r2SCAN ΔSCF on r2SCAN+rVV10 geometries gives a C atom (in C3H10N, which has no bond to the surface; bonded to 3 H and C) of reacted HNEtMe (turned into C3H10N (with H from the slab, with no bond to the surface)) on OH-terminated amorphous SiO2 (4.1 OH nm⁻²) (coverage 0.69 per nm²) (remark: its lab check passed, but had no case like this; one small patch, and a learned potential made the glass; the surface is metastable, as it has a lower form; other products may be lower) a C 1s binding energy (referenced to the vacuum level of the adsorbate-free surface, calibrated to one measured line) of 290.90 eV.